compound & space group & system & theory & remark & result \\
\hline
MgSc$_2$Ir & Fm$\bar{3}$m & (110) surface plane, 4.7 Å film & HSE06 & - & average DOS within approximately ±0.2 eV of the Fermi level 0.884 states/eV per atom \\
Ti$_2$SnO$_6$ & P$\bar{3}$1m & Zr dopant on a Ti site (ZrTi), 1 in 6 & GW (G0W0@HSE06) & - & calculated widest gap in the density of states around E$_F$ 3.877 eV; calculated ε(lowest unoccupied) − ε(highest occupied) 3.877 eV \\
NiCu5Al4 & P3m1 & - & mTASK & - & average DOS within approximately ±0.4 eV of the Fermi level 0.421 states/eV per atom \\
TbSeO$_3$Cl & Pnma & - & SevenNet-0 (machine-learned potential) & - & E$_{form}$ -2.09 eV atom⁻¹ \\
Li2TlI3 & P-4m2 & - & PBEsol & - & electron band mass 0.44 m_e \\
Ni4InSb & Cmcm & - & PBEsol & - & E$_{form}$ -0.20 eV atom⁻¹ \\
anti-NiAs-type niobium mononitride & - & Si dopant on a Nb site (SiNb), 1 in 18 & HSE06 & - & average DOS within approximately ±0.4 eV of the Fermi level 0.172 states/eV per atom \\
Au$_4$Sn$_2$Bi$_3$ & C2/m & (100) surface plane, 11.8 Å film & PET-OMAD-S (machine-learned potential) & - & E$_{surf}$ 0.34 J/m^2 \\
AuSb$_2$S$_2$ & P2$_1$/m & free-standing 2D crystal, 2 layers & r²SCAN+rVV10 & - & calculated bandgap energy 0.00 eV \\
KBaHgSb & F$\bar{4}$3m & neutral Ba on the K site (BaK), 32-atom cell, from the pure elements & PET-MAD-S 1.6 (machine-learned potential) & - & formation energy -1.09 eV \\
SnHgS$_2$ & P$\bar{1}$ & (001) surface plane, 9.2 Å film & r2SCAN & - & average nearest-neighbor distance 2.815 Å; film thickness t from the outermost nuclear positions 8.846 Å; min. internuclear distance 2.483 Å \\
Rb$_2$KCu$_3$As$_2$ & R$\bar{3}$m & neutral Rb vacancy (VRb), 32-atom cell & r2SCAN & - & average outward movement of the atoms coordinating the defect site -0.160 Å; maximum displacement of a host atom from its unrelaxed position 1.056 Å \\
Ag$_4$GaSn & C2/m & - & HSE06 & - & average DOS within approximately ±0.4 eV of the Fermi level 0.260 states/eV per atom \\
Mn$_3$Ge & Pm$\bar{3}$m & (311) surface plane, 4.3 Å film & r2SCAN & doubtful: this method may have relaxed the cell to another structure than the given one & vacuum work function 4.01 eV \\
ScZrGa$_4$ & F$\bar{4}$3m & Ti dopant on a Zr site (TiZr), 1 in 4 & HSE06 & - & average DOS within approximately ±0.4 eV of the Fermi level 0.341 states/eV per atom \\
PbCdSnS$_3$ & P3m1 & (11$\bar{2}$0) surface plane, 8.1 Å film & PET-OMat-S (machine-learned potential) & - & E$_{surf}$ 0.14 J/m^2 \\
natisite-type Na$_2$TiGeO$_5$ & - & neutral Ti on the Ge site (TiGe), 36-atom cell & HSE06 & - & calculated widest gap in the density of states around E$_F$ 5.356 eV; calculated ε(lowest unoccupied) − ε(highest occupied) 5.356 eV \\
TaW$_2$Mo$_4$ & I4mm & - & r²SCAN+D3(BJ) & doubtful: it includes the strain energy of another functional's geometry & E$_{form}$ -0.08 eV atom⁻¹ \\
CaAuAl & P$\bar{6}$2m & (10$\bar{1}$0) surface plane, 18.5 Å film & SOGGA & - & average DOS within approximately ±0.2 eV of the Fermi level 0.512 states/eV per atom \\
Hf$_2$Nb$_2$S$_5$Te$_3$ & Pm & - & r²SCAN+rVV10 & - & average DOS within approximately ±0.4 eV of the Fermi level 0.477 states/eV per atom \\
Sc$_3$Pt$_4$In & R$\bar{3}$m & neutral Sc on the In site (ScIn), 32-atom cell, from the pure elements & r2SCAN & - & formation energy -1.13 eV \\
LaPdGa$_5$ & P4/mmm & Sr dopant on a La site (SrLa), 1 in 4 & WC & doubtful: it includes the strain energy of another functional's geometry & substitution energy E$_{sub}$ 0.84 eV \\
BeZn$_4$Te$_5$ & I$\bar{4}$ & - & OFR2 & - & calculated bandgap energy 1.79 eV \\
Ta4V3C7 & R-3m & - & PBEsol & - & compression modulus 329 GPa \\